{"formula": "a-SiO₂ on monolayer MoS₂", "case": "S vacancy with added 2 F (charge 0; 0.8 Å into the monolayer MoS2 from the interface; nearest its centre are F at 1.6 Å, S at 2.2 Å and S at 2.3 Å) in a stack", "xc": "PBEsol on HSE06+D3(BJ) geometries", "remark": "atoms' shifts narrowly missed their lab check; one small model of the interface", "initial-state S 2p XPS shift produced by the defect at a single atomic site 3.3 Å from its center [eV]": 0.19, "initial-state S 2p XPS shift produced by the defect at a single atomic site 3.5 Å from its center [eV]": 0.16, "initial-state O 1s XPS shift produced by the defect at a single atomic site 3.7 Å from its center [eV]": -0.38, "initial-state Mo 3d XPS shift produced by the defect at a single atomic site 3.8 Å from its center [eV]": 0.43, "initial-state O 1s XPS shift produced by the defect at a single atomic site 4.0 Å from its center [eV]": -2.26, "initial-state S 2p XPS shift produced by the defect at a single atomic site 4.0 Å from its center [eV]": 0.15}